Computed values

- InGaSeS in P3m1: PBE+D3(BJ) energy of mixing from In2SeS and Ga2SeS in the P-6m2 structure 23.42 meV/atom